Simulation summary

[r2SCAN+rVV10] MgZnSe2 [#115], Ta-for-Mg substitution (Ta(Mg)), an ordered alloy: nearest-neighbour Ta–Se distance, charge state +3 = 2.42 Å, Ta displacement from the ideal lattice site, charge state +3 = 0.01 Å, nearest-neighbour Ta–Se distance, charge state +2 = 2.47 Å, Ta displacement from the ideal lattice site, charge state +2 = 0.00 Å, nearest-neighbour Ta–Se distance, charge state +1 = 2.53 Å, Ta displacement from the ideal lattice site, charge state +1 = 0.01 Å